DFT results

| compound | symmetry | system | functional | remark | result |
|---|---|---|---|---|---|
| ullmannite-type BiIrTe | - | holes in the valence band | HSE06+SOC | - | Seebeck coefficient at 300 K and a carrier concentration of 1e+18 cm⁻³ 497 μV/K; Seebeck coefficient at 300 K and a carrier concentration of 1e+19 cm⁻³ 301 μV/K; Seebeck coefficient at 300 K and a carrier concentration of 1e+20 cm⁻³ 129 μV/K; Seebeck coefficient at 300 K and a carrier concentration of 1e+21 cm⁻³ 44 μV/K |
| Sr2ScO3F | #129 | holes in the valence band | r2SCAN+SOC | - | Seebeck coefficient at 300 K and a carrier concentration of 1e+18 cm⁻³ 625 μV/K; Seebeck coefficient at 300 K and a carrier concentration of 1e+19 cm⁻³ 426 μV/K; Seebeck coefficient at 300 K and a carrier concentration of 1e+20 cm⁻³ 228 μV/K; Seebeck coefficient at 300 K and a carrier concentration of 1e+21 cm⁻³ 57 μV/K |
| ordered Cd0.5Zn0.5Te0.25Se0.75 | #5 | electron carriers | r2SCAN+SOC | - | Seebeck coefficient at 300 K and a carrier concentration of 1e+18 cm⁻³ -214 μV/K; Seebeck coefficient at 300 K and a carrier concentration of 1e+19 cm⁻³ -72 μV/K |
| elpasolite-type (NH4)2NaGaF6 | - | electron carriers | r2SCAN+SOC | - | Seebeck coefficient at 300 K and a carrier concentration of 1e+18 cm⁻³ -416 μV/K; Seebeck coefficient at 300 K and a carrier concentration of 1e+19 cm⁻³ -224 μV/K; Seebeck coefficient at 300 K and a carrier concentration of 1e+20 cm⁻³ -74 μV/K |
| Bi2Te2Se | P21/m | electrons | HSE06+SOC | - | Seebeck coefficient at 300 K and a carrier concentration of 1e+18 cm⁻³ -246 μV/K; Seebeck coefficient at 300 K and a carrier concentration of 1e+19 cm⁻³ -183 μV/K; Seebeck coefficient at 300 K and a carrier concentration of 1e+20 cm⁻³ -100 μV/K; Seebeck coefficient at 300 K and a carrier concentration of 1e+21 cm⁻³ -24 μV/K |
| stannite-type Cu2MgSnS4 | - | holes in the valence band | r2SCAN+SOC | The undoped crystal's own electrons and holes change the coefficient by 10 μV/K or more up to 10¹⁸ per cm³ at 600 K and up to 10¹⁹ at 900 K, and the second set's often at heavier doping and lower temperature too. Those values, of which some even have their sign reversed, hang on the gap, and on giving electrons and holes the same relaxation time. r2SCAN usually makes a gap too narrow. HSE06 gives these bands a gap of 1.47 eV | Seebeck coefficient at 300 K and a carrier concentration of 1e+18 cm⁻³ 584 μV/K; Seebeck coefficient at 300 K and a carrier concentration of 1e+19 cm⁻³ 389 μV/K; Seebeck coefficient at 300 K and a carrier concentration of 1e+20 cm⁻³ 214 μV/K; Seebeck coefficient at 300 K and a carrier concentration of 1e+21 cm⁻³ 84 μV/K |
| TbH2Br | #166 | holes in the valence band | r2SCAN+SOC | - | Seebeck coefficient at 300 K and a carrier concentration of 1e+18 cm⁻³ 421 μV/K; Seebeck coefficient at 300 K and a carrier concentration of 1e+19 cm⁻³ 224 μV/K; Seebeck coefficient at 300 K and a carrier concentration of 1e+20 cm⁻³ 53 μV/K |
| ordered BaSe0.25S0.75 | #65 | holes in the valence band | HSE06+SOC | - | Seebeck coefficient at 300 K and a carrier concentration of 1e+18 cm⁻³ 541 μV/K; Seebeck coefficient at 300 K and a carrier concentration of 1e+19 cm⁻³ 348 μV/K; Seebeck coefficient at 300 K and a carrier concentration of 1e+20 cm⁻³ 182 μV/K; Seebeck coefficient at 300 K and a carrier concentration of 1e+21 cm⁻³ 86 μV/K |
| zircon-type ScVO4 | - | holes in the valence band | HSE06+SOC | - | Seebeck coefficient at 300 K and a carrier concentration of 1e+18 cm⁻³ 669 μV/K; Seebeck coefficient at 300 K and a carrier concentration of 1e+19 cm⁻³ 471 μV/K; Seebeck coefficient at 300 K and a carrier concentration of 1e+20 cm⁻³ 276 μV/K; Seebeck coefficient at 300 K and a carrier concentration of 1e+21 cm⁻³ 106 μV/K |
| ordered MgSe0.5S0.5 | #115 | holes in the valence band | HSE06+SOC | - | Seebeck coefficient at 300 K and a carrier concentration of 1e+18 cm⁻³ 588 μV/K; Seebeck coefficient at 300 K and a carrier concentration of 1e+19 cm⁻³ 395 μV/K; Seebeck coefficient at 300 K and a carrier concentration of 1e+20 cm⁻³ 236 μV/K; Seebeck coefficient at 300 K and a carrier concentration of 1e+21 cm⁻³ 129 μV/K |
| In7GeIrO8 | F-43m | holes | HSE06+SOC | - | Seebeck coefficient at 300 K and a carrier concentration of 1e+18 cm⁻³ 752 μV/K; Seebeck coefficient at 300 K and a carrier concentration of 1e+19 cm⁻³ 554 μV/K; Seebeck coefficient at 300 K and a carrier concentration of 1e+20 cm⁻³ 356 μV/K; Seebeck coefficient at 300 K and a carrier concentration of 1e+21 cm⁻³ 167 μV/K |
| ordered In0.125Al0.875N | #8 | electron carriers | r2SCAN+SOC | - | Seebeck coefficient at 300 K and a carrier concentration of 1e+18 cm⁻³ -337 μV/K; Seebeck coefficient at 300 K and a carrier concentration of 1e+19 cm⁻³ -155 μV/K; Seebeck coefficient at 300 K and a carrier concentration of 1e+20 cm⁻³ -43 μV/K |
| PtS2 | #166 | holes in the valence band | r2SCAN+SOC | The undoped crystal's own electrons and holes change the coefficient by 10 μV/K or more up to 10¹⁸ per cm³ at 900 K, and the second set's often at heavier doping and lower temperature too. Those values hang on the gap, and on giving electrons and holes the same relaxation time. r2SCAN usually makes a gap too narrow. HSE06 gives these bands a gap of 1.77 eV | Seebeck coefficient at 300 K and a carrier concentration of 1e+18 cm⁻³ 711 μV/K; Seebeck coefficient at 300 K and a carrier concentration of 1e+19 cm⁻³ 513 μV/K; Seebeck coefficient at 300 K and a carrier concentration of 1e+20 cm⁻³ 318 μV/K; Seebeck coefficient at 300 K and a carrier concentration of 1e+21 cm⁻³ 141 μV/K |
| YAgOTe | #129 | holes in the valence band | HSE06+SOC | - | Seebeck coefficient at 300 K and a carrier concentration of 1e+18 cm⁻³ 426 μV/K; Seebeck coefficient at 300 K and a carrier concentration of 1e+19 cm⁻³ 242 μV/K; Seebeck coefficient at 300 K and a carrier concentration of 1e+20 cm⁻³ 146 μV/K; Seebeck coefficient at 300 K and a carrier concentration of 1e+21 cm⁻³ 73 μV/K |
| Zn5Te4Se | P3m1 | holes | HSE06+SOC | - | Seebeck coefficient at 300 K and a carrier concentration of 1e+18 cm⁻³ 333 μV/K; Seebeck coefficient at 300 K and a carrier concentration of 1e+19 cm⁻³ 144 μV/K; Seebeck coefficient at 300 K and a carrier concentration of 1e+20 cm⁻³ 56 μV/K |
| ScTaO4 | #14 | electron carriers | HSE06+SOC | - | Seebeck coefficient at 300 K and a carrier concentration of 1e+18 cm⁻³ -513 μV/K; Seebeck coefficient at 300 K and a carrier concentration of 1e+19 cm⁻³ -318 μV/K; Seebeck coefficient at 300 K and a carrier concentration of 1e+20 cm⁻³ -148 μV/K; Seebeck coefficient at 300 K and a carrier concentration of 1e+21 cm⁻³ -32 μV/K |
| Bi6WO12 | #148 | electron carriers | r2SCAN+SOC | - | Seebeck coefficient at 300 K and a carrier concentration of 1e+18 cm⁻³ -483 μV/K; Seebeck coefficient at 300 K and a carrier concentration of 1e+19 cm⁻³ -289 μV/K; Seebeck coefficient at 300 K and a carrier concentration of 1e+20 cm⁻³ -126 μV/K; Seebeck coefficient at 300 K and a carrier concentration of 1e+21 cm⁻³ -69 μV/K |
| Ca2CdAs2 | #36 | holes in the valence band | r2SCAN+SOC | - | Seebeck coefficient at 300 K and a carrier concentration of 1e+18 cm⁻³ 421 μV/K; Seebeck coefficient at 300 K and a carrier concentration of 1e+19 cm⁻³ 237 μV/K; Seebeck coefficient at 300 K and a carrier concentration of 1e+20 cm⁻³ 102 μV/K; Seebeck coefficient at 300 K and a carrier concentration of 1e+21 cm⁻³ 44 μV/K |
| ordered InSb0.5P0.5 | #122 | holes in the valence band | r2SCAN+SOC | The undoped crystal's own electrons and holes change the coefficient by 10 μV/K or more up to 10¹⁸ per cm³ at 600 K and up to 10¹⁹ at 900 K, and the second set's often at heavier doping and lower temperature too. Those values, of which some even have their sign reversed, hang on the gap, and on giving electrons and holes the same relaxation time. r2SCAN usually makes a gap too narrow. HSE06 gives these bands a gap of 0.69 eV | Seebeck coefficient at 300 K and a carrier concentration of 1e+18 cm⁻³ 390 μV/K; Seebeck coefficient at 300 K and a carrier concentration of 1e+19 cm⁻³ 220 μV/K; Seebeck coefficient at 300 K and a carrier concentration of 1e+20 cm⁻³ 98 μV/K; Seebeck coefficient at 300 K and a carrier concentration of 1e+21 cm⁻³ 37 μV/K |
| δ-GeS2 | #142 | electron carriers | r2SCAN+SOC | - | Seebeck coefficient at 300 K and a carrier concentration of 1e+18 cm⁻³ -491 μV/K; Seebeck coefficient at 300 K and a carrier concentration of 1e+19 cm⁻³ -295 μV/K; Seebeck coefficient at 300 K and a carrier concentration of 1e+20 cm⁻³ -122 μV/K; Seebeck coefficient at 300 K and a carrier concentration of 1e+21 cm⁻³ -55 μV/K |
| BiCd2O2(AsO4) | #36 | holes in the valence band | r2SCAN+SOC | The holes are so heavy that they may hop rather than move in bands, which the calculation assumes | Seebeck coefficient at 300 K and a carrier concentration of 1e+18 cm⁻³ 772 μV/K; Seebeck coefficient at 300 K and a carrier concentration of 1e+19 cm⁻³ 574 μV/K; Seebeck coefficient at 300 K and a carrier concentration of 1e+20 cm⁻³ 377 μV/K; Seebeck coefficient at 300 K and a carrier concentration of 1e+21 cm⁻³ 191 μV/K |
| Cu3NbO4 | I-42m | electrons | HSE06+SOC | - | Seebeck coefficient at 300 K and a carrier concentration of 1e+18 cm⁻³ -411 μV/K; Seebeck coefficient at 300 K and a carrier concentration of 1e+19 cm⁻³ -219 μV/K; Seebeck coefficient at 300 K and a carrier concentration of 1e+20 cm⁻³ -70 μV/K |
| alpha-SnS | Pnma | electrons | HSE06+SOC | - | Seebeck coefficient at 300 K and a carrier concentration of 1e+18 cm⁻³ -379 μV/K; Seebeck coefficient at 300 K and a carrier concentration of 1e+19 cm⁻³ -191 μV/K; Seebeck coefficient at 300 K and a carrier concentration of 1e+20 cm⁻³ -61 μV/K; Seebeck coefficient at 300 K and a carrier concentration of 1e+21 cm⁻³ -38 μV/K |
| 2H-WS2 | #194 | holes in the valence band | r2SCAN+SOC | The undoped crystal's own electrons and holes change the coefficient by 10 μV/K or more up to 10¹⁸ per cm³ at 900 K, and the second set's often at heavier doping and lower temperature too. Those values hang on the gap, and on giving electrons and holes the same relaxation time. r2SCAN usually makes a gap too narrow. HSE06 gives these bands a gap of 1.51 eV | Seebeck coefficient at 300 K and a carrier concentration of 1e+18 cm⁻³ 436 μV/K; Seebeck coefficient at 300 K and a carrier concentration of 1e+19 cm⁻³ 241 μV/K; Seebeck coefficient at 300 K and a carrier concentration of 1e+20 cm⁻³ 86 μV/K; Seebeck coefficient at 300 K and a carrier concentration of 1e+21 cm⁻³ 32 μV/K |